DFT results

Within a mean-field microkinetic model on optB88-vdW//rev-vdW-DF2 (worse than guessing on published processes), Mo growth on Mo(321) by thermal ALD with Mo(C5H5)(CO)2(NO) as the precursor and O$_{2}$ followed by H$_{2}$ as co-reactants (doses: 10 Pa for 2 s then 100 Pa for 10 s then 100 Pa for 10 s, with 5 s purges) (remark: this model missed its lab check; every site acts as a step edge in the model; the model has no sink for the precursor's carbon, so any that stays limits growth; saturation is unsure, as dense layers rebuild the surface; no growth of Mo, with solid MoO2 favoured; that may be false, as this functional puts deposition too far uphill; the cycles swing, perhaps falsely, and their mean is taken) is found to have a net per-cycle Mo growth at 200 °C of 0.12 atoms/nm².